Simulation summary

RPBE on r²SCAN geometries gives Ta diffusion via vacancies in tetragonal Al3Ru2 in I4/mmm (initial configuration Ta on Ru site plus V(Ru), ground-state pair has Ta shifted to the Al site) (remark: the same calculation in r2SCAN missed its lab check; an upper bound) an activation energy of diffusion at a fixed vacancy concentration of 2.88 eV.
HSE06 gives Co replacing Hf in ordered Hf0.5Zr0.5O2 in Pc (polar orthorhombic phase, Hf and Zr in alternate (001) planes, charge 0, spin 5/2, about C1 symmetry, nucleus: O with 1 Co at 1.96 Å and 2 Zr at 2.05 to 2.17 Å, 1.96 Å from the atom with the most spin) (remark: a lower, rearranged state exists) a p-orbital spin population in the atom's PAW sphere of 0.162 electrons.
HSE06 on r²SCAN geometries predicts that an O atom (bonded to 2 Ga and 1 Zn; 3.36 Å from the defect) at interstitial H (charge -1; as a hydroxyl; nearest metals Ga at 2.4 Å, Ga at 2.5 Å, Ga at 2.6 Å, Ga at 2.6 Å and Ga at 2.9 Å) in amorphous Ga-Zn oxide (Ga:Zn = 5:1) (remark: such values missed their lab check; a learned potential made the glass; metals trap two of the electrons; includes a lasting rearrangement of the glass) has a ¹⁷O quadrupole coupling C_Q (eQV_zz/h) of 4.97 MHz.
r²SCAN+rVV10 predicts that the reaction O-Al(acac)2* + H2O + H2O → O-Al(OH)(acac)* + Hacac + H2O (co-reactant's ligand exchange; following O-H* + Al(acac)3 → O-Al(acac)2* + Hacac; the grafted Al is bonded to one O of the surface) on α-cristobalite SiO2(101) with 4.9 single silanols per nm² (1.63 nm² cell) has an outward dipole moment change Δμ per cell after the reaction step, relative to the surface before it, excluding any gas-phase product of -0.05 e Å.
HISS gives nitrogen substituting for oxygen together with added hydrogen near the amorphous Al2O3/amorphous InGaZnO4 interface (2.7 Å into the a-InGaZnO4 from interface 2) (remark: one site in one model; includes a wider rearrangement of the stack; the passivant doesn't stay bonded at the defect; an unsure charge correction; its depth differs with its charge; not checked against measurements) an energy released on binding a free H atom, with the defect in charge state +2 both before and after of 3.52 eV.
r²SCAN ΔSCF on r²SCAN+rVV10 geometries predicts that a surface N atom (bonded to 3 Ga, and to Cl of the adsorbate; level with the adsorbate-free surface's top heavy atom) beside reacted Cl2 (split into Cl (on N) and Cl (on Ga)) on pristine GaN(10-10) (θ = 1.01 nm⁻²) (remark: its lab check passed, but had no case like this; other products may be lower) has an initial-state contribution to the substrate-referenced nitrogen 1s binding-energy shift of 1.49 eV.
harmonic transition-state theory on RPBE//rev-vdW-DF2 predicts that the reaction Ir(hfac)(CO)2* → Ir(CO)2* + hfac* on Ir(211) precovered with 7.7 NH per nm² (1.82 nm² cell, hfac: hexafluoroacetylacetonate) (remark: an adsorbed state may be short-lived; it may split as it lands; the barrier may be far too high, as the path may not begin at the reactant's lowest pose; DFT didn't follow the whole path; may be too fast, as any rise to the separated fragments isn't counted; the reactant is unbound in this method, so this means little) has a log10(kf/s⁻¹) at 200 °C of 10.7, a log10(kf/s⁻¹) at 300 °C of 11.3 and a log10(kf/s⁻¹) at 400 °C of 11.7.
HSE06 on r²SCAN geometries gives a Zn atom (bonded to 5 O; to 4 O without the defect; 2.42 Å from the defect) at interstitial H (charge -1; as a hydroxyl; nearest metals Zn at 2.4 Å, Zn at 2.4 Å, Zn at 2.4 Å, Ga at 2.6 Å and In at 2.7 Å) in amorphous 5:1:6 indium-gallium-zinc oxide (remark: such values missed their lab check; a learned potential made the glass; it may ionize in a larger cell; metals trap two of the electrons, and in HSE06 such forms are almost never as stable as charge +1; includes a lasting rearrangement of the glass) an electric quadrupole interaction constant C_Q(⁶⁷Zn) of 13.6 MHz.
r2SCAN predicts that HfO2:Cr (Pca2₁, 12.5% cation-site substitution, 3.12% of O sites vacant for charge balance) (cell relaxed to zero stress, single Hf28Cr4O62 SQS, all units switched together via the tetragonal structure) (remark: not checked against measurements; the tetragonal structure is distorted) has a ferroelectric switching barrier of 102.8 meV per formula unit, a reaction energy of polarization switching, E_final − E_initial, without dopant rearrangement of 38.9 meV per formula unit and a ½ΔP on switching, c-axis component of 38.0 μC cm⁻².
HSE06//r²SCAN+rVV10 gives the removal of one surface atom as SiS(g) on 4H-SiC(11-20), clean before adsorbing 0.9 S nm⁻² (surface unit cell of 1.07 nm²) (remark: not checked against measurements; an upper bound) a minimum removal energy over the sites sampled, any ligands coming from the surface of 5.07 eV.
HSE06 predicts that Mn replacing Ce in ceria (cerium(IV) oxide) (remark: less sure for a partly filled d or f shell; r2SCAN misplaces the host's 4f levels; the carriers may be the host's own; a charge may not be stable; the host's gap may be too narrow; this method missed its lab check) has a transition level (-/3-) above Ev of 2.92 eV and a transition level (-/3-) below Ec of 0.70 eV.
transition-state theory on r²SCAN+rVV10 gives an adsorbed Cu monomer at a type-B step (triangular microfacet) on Ag(111) (remark: this method missed its lab check on barriers; only a scale, as the barrier is under 3 kT) a Γ_hop per path on the terrace at 25 °C of 1.1e+11 s⁻¹, a Γ_hop per path on the terrace at 100 °C of 1.9e+11 s⁻¹, a Γ_hop per path on the terrace at 250 °C of 3.8e+11 s⁻¹ and a Γ_hop per path on the terrace at 400 °C of 5.5e+11 s⁻¹.
ωB97M-V/C-PCM//B3LYP-D4 with no outer waters predicts that the ligand substitution [Zr(OH)2(H2O)6]²⁺ + C3H6O3 ⇄ [Zr(C3H4O3)(H2O)6]²⁺ + 2 H2O in aqueous medium (ligand, in any protonation state: L-lactate) (remark: not checked against measurements, and ωB97M-V/SMD's mean absolute error on binding constants is 9.3 log units) has a logarithm of the equilibrium constant (log_10 K) at 25 °C of 3.8.
r2SCAN gives the complex formed by F replacing O and Al replacing Y in bixbyite yttrium(III) oxide (charge 0, C1 symmetry, local vibrational mode: the highest of 2, mainly a stretch of O-Al) (remark: its lab check passed, but had no case like this; may lie within the host's longitudinal optical band) a harmonic vibrational frequency of 653 cm-1 and a ¹⁸O-labelled mode wavenumber in the harmonic approximation (label replacing one ¹⁶O at 1.82 Å from the Al of the defect) of 646 cm-1.
r2SCAN predicts that Os migration by the vacancy mechanism in IrAl in Pm-3m (on Ir's site, paired with a vacancy of Ir) has a Bader charge on Os at the saddle point of -1.72 e, a magnetic moment of Os at the transition state of 0 μB, a transition-state relaxation volume of 2.0 Å^3, a nearest osmium-aluminum distance at the transition state of 2.33 Å and a nearest osmium-iridium distance at the transition state of 2.60 Å.
RPBE//r²SCAN+rVV10 predicts that the reaction Cl* + H* → HCl(g) (recombinative desorption) at two bonded surface atoms (Al-Cl and As-H) on otherwise adsorbate-free AlAs(110) (1.36 nm² surface cell) (remark: not checked against measurements) has a reaction energy ΔE with the products at infinite separation of 1.25 eV, a surface reaction energy before desorption of the gaseous product of 1.26 eV and a ΔE for desorption of the volatile product of -0.01 eV.
transition-state theory with Eckart tunneling on PW6B95-D3(BJ)//ωB97X-D3(BJ) gives the gas-phase ligand exchange Sb(N(CH3)2)3 + Zn(C2H5)2 → Sb(N(CH3)2)2(C2H5) + Zn(N(CH3)2)(C2H5) (remark: not checked against measurements) a log10 k at 100 °C (high-pressure limit, k in cm³ molecule⁻¹ s⁻¹) of -23.0, a log10 k at 200 °C (high-pressure limit, k in cm³ molecule⁻¹ s⁻¹) of -21.7, a log10 k at 300 °C (high-pressure limit, k in cm³ molecule⁻¹ s⁻¹) of -20.9 and a log10 k at 400 °C (high-pressure limit, k in cm³ molecule⁻¹ s⁻¹) of -20.2.
r²SCAN ΔSCF predicts that the complex formed by Ge replacing Al and Ca replacing Al in w-aluminum nitride (charge 0, atom: N with 1 Ge at 1.81 Å, 2 Al at 1.85 to 1.87 Å and 1 Ca at 2.22 Å, 1.8 Å from the defect) (remark: such values missed their lab check) has a N 1s core-level shift (CLS) referenced to the ideal bulk crystal of -0.11 eV, a N 1s initial-state CLS vs. defect-free bulk of 0.03 eV and a final-state relaxation contribution to the N 1s BE shift from the perfect-lattice value of -0.14 eV.
RPBE//r²SCAN+rVV10 predicts that the reaction Hf* + 4 F* + HNMe2(g) → HfF3(NMe2)(g) + HF(g) at the added Hf atom (originally bonded to 6 F) on HfF4(100) with one added HfF4 unit (surface unit cell of 1.52 nm²) (remark: r2SCAN+rVV10 missed its lab check on which materials etch) has a net reaction energy per atom removed of 1.05 eV.
BEEF-vdW on rescaled rev-vdW-DF2 geometries predicts that subsurface F migration toward the (100) surface of Cu (the most weakly bound atom of an adsorbed layer of 10.2 F atoms/nm² (6 per cell), with the others left on the surface, from its most stable site 2.15 to 4.3 Å deep to that on the surface) (remark: not checked against measurements; a host atom moved far off its site; metastable, as a structure with a displaced host atom lies lower; a lower route may have been missed; the saddle leads to a state with another adatom moved; not the effective barrier, as the route passes a lower minimum that would trap the atom) has a transition-state energy relative to the initial state, excluding zero-point energy of 0.04 eV.
transition-state theory on r²SCAN+rVV10 predicts that an isolated Co adatom on 2 ML of pseudomorphic Re on Ru(0001) (remark: not checked against measurements; the added element's arrangement is assumed; only a scale, as the barrier is under 3 kT) has a jump rate per path along the easiest diffusion direction at 400 °C of 1.7e+11 s⁻¹.
RPBE predicts that a 4-atom Sb cluster on Rh(111) (lowest form found, unreacted with the surface) (remark: the same calculation in r2SCAN+rVV10 missed its lab check) has an Eb = [n E_adatom/slab − E_cluster/slab − (n − 1) E_slab]/n of -0.06 eV, an energy cost of splitting off one atom as an isolated adatom of -0.16 eV, an average energy per atom needed to remove all atoms of the cluster from the surface to vacuum as free atoms of 3.92 eV and a fragmentation energy into adsorbed clusters of 2 and 2 atoms of -0.21 eV.
r²SCAN+rVV10 predicts that a shorted capacitor of tetragonal (P4mm) PbTiO3 (001) between Ni-ended NiAl(001) electrodes (16 cation planes thick, ending in TiO2 below and PbO above, CsCl-type NiAl strained to fit the film, abrupt single-domain model, polarized away from the top interface, planes counted from the interface that the polarization points away from) (remark: not checked against measurements) has an out-of-plane polar cation–anion displacement in cation layer 7 of 0.27 Å, an out-of-plane polar cation–anion displacement in cation layer 8 of 0.22 Å, an out-of-plane polar cation–anion displacement in cation layer 9 of 0.27 Å, an out-of-plane polar cation–anion displacement in cation layer 10 of 0.22 Å, an out-of-plane polar cation–anion displacement in cation layer 11 of 0.27 Å and an out-of-plane polar cation–anion displacement in cation layer 12 of 0.22 Å.
r²SCAN-D4//ωB97X-D3(BJ) predicts that the post-reaction complex of the ligand exchange Nb(CH3)F4 + Al(CH3)3 → Nb(CH3)2F3 + Al(CH3)2F in the gas phase (spin-zero state) (remark: not checked against measurements) has a ΔH(298 K) relative to separated reactants of -136.7 kJ/mol.